DFT results

formula, space group, system, method, remark, result
ordered Zr₀.₅Ti₀.₅O₂(110) surface, "I4₁md, #109", d_slab = 7.1 Å, HSE06, -, γ_surf 1.0 J m⁻²
MnAu2Sn6, Immm, "(100) surface, 9.0 Å film", HSE06, -, computed band gap 0.0 eV
HfZrTi6Ge4, Amm2, -, PET-OMAD-S (machine-learned potential), -, compression modulus 124 GPa
Ga₂In₂PSb₃, "R3̄m, #166", -, PET-OMAD-S (machine-learned potential), -, compression modulus 58 GPa
AgPdSrGe₂, "I4̄m2, #119", "In_{Pd} center, substituted fraction x = 1/5", PET-OMat-S (machine-learned potential), -, ΔE_sub 0.6 eV
CoIr₈, "I4/mmm, #139", -, PBEsol, -, minimum optical phonon frequency ω_min at the Γ point (imaginary modes negative) 118.2 cm-1
In2GaAlS6, C2/c, -, HSE06, -, computed width of the largest electronic gap close to E_F 2.315 eV; computed occupied-unoccupied gap 2.315 eV
barium divanadate (Ba₂V₂O₇), "C2/m, #12", "Y_{Ba} center, with 25% yttrium", r²SCAN+D3(BJ)-ATM, -, net spin magnetic moment per cell 1 μB; largest atomic spin magnetic moment 0.232 μB
InRu₃Sc₂, "Cmmm, #65", -, r²SCAN+D3(BJ)-ATM, -, mean atomic volume 16 A^3/atom
Si, P21/m, "(001) surface, 15.7 Å film, hydrogen-capped", PET-OMAD-S (machine-learned potential), -, surface energy referenced to the bulk and molecular H₂ 0.108 J m⁻²
SrMg6Al2, P4/mmm, "Ca substituting for Sr, 1 in 4", MS0, -, DOS near E_F (about ±0.4 eV) 0.398 states/eV per atom
MnLa₂MgO₆(112̄0) surface, "R3̄, #148", d_slab = 8.2 Å, r²SCAN, -, E_vac − E_CBM 4.2 eV
Pd₁₄MgSb, "P4/mmm, #123", "In_{Pd} center (site 1 of 5), substituted fraction x = 1/28", r²SCAN, doubtful, ΔE_sub -1.9 eV
Au2Cu3, P4/m, "Pt substituting for Au, 1 in 12", r²SCAN+rVV10, -, DOS near E_F (about ±0.4 eV) 0.265 states/eV per atom
NiZr₂Ge₂(010) surface, "C2/m, #12", d_slab = 7.9 Å, SG4, doubtful: it includes the strain energy of another functional's geometry, γ_surf 2.3 J m⁻²
Hf₂InCuO₆, "R3, #146", "V_{In}⁰ center, supercell of 40 atoms", rVV10, -, net spin magnetic moment per cell 3 μB; largest atomic spin magnetic moment 0.531 μB